| Compound | Case | Method | Ti–O bond length for the oxo ligand [Å] | Ti–O distance to the hydroxido ligand [Å] |
|---|---|---|---|---|
| aqueous [TiO(OH)<sub>4</sub>]²⁻ ion | distorted tetragonal pyramidal, singlet | B3LYP-D4/C-PCM with no outer waters | 1.699 | 1.986 |